First-principles data

Crystal & Space group & System & Theory & Remark & Calculated energy gap [eV] & experiment \\
\hline
TiRhAg & C2/c & - & HSE06 & - & 0.00 & - \\
ZrW$_2$S$_2$Se$_4$ & P$\bar{3}$m1 & - & LDA & - & 0.00 & - \\
MoAl & Cm & - & r2SCAN+rVV10 & - & 0.00 & - \\
Hf$_2$N$_2$S & Immm & ε_[010] = -3.6%, uniaxial & sX-LDA & - & 2.75 & - \\
SrYAg$_2$ & P4/mmm & at the lattice parameters of SrCaAg$_2$ & HSEsol & - & 0.00 & - \\
spinel ZnGa$_2$O$_4$ & Fd$\bar{3}$m & - & OFR2 & - & 2.57 & - \\
HgO & P6$_3$mc & - & HSE06 & doubtful: it relaxed to a cell whose proportions differ from the given one's by over 8% & 0.00 & HgO (Pnma): band gap = 2.19 eV (photoconductivity) \\
SrCa$_2$I$_6$ & P$\bar{6}$ & - & HSE06 & - & 3.80 & - \\